Simulation summary

Si/Si<sub>1−x</sub>Sn<sub>x</sub> (x = 0.09375), (001) orientation, at the in-plane lattice constant of Si<sub>0.25</sub>Ge<sub>0.75</sub> / HSE06+SOC / theoretical bandgap of Si 0.627 eV
NiGe/CdS(10-10) interface / DFT (r2SCAN) / interface energy E<sub>int</sub> 1.15 J/m^2
Ta<sub>2</sub>B(101)/cubic GaN(110) stack / r²SCAN+rVV10 with HSE06 band edges (remark: this method failed a lab check: a barrier's change between two metals on one substrate) / electron injection barrier 0.515 eV / hole injection barrier 2.49 eV
orthorhombic Zr<sub>3</sub>Ga<sub>5</sub> [Cmcm] / DFT (r2SCAN) / bulk modulus 120 GPa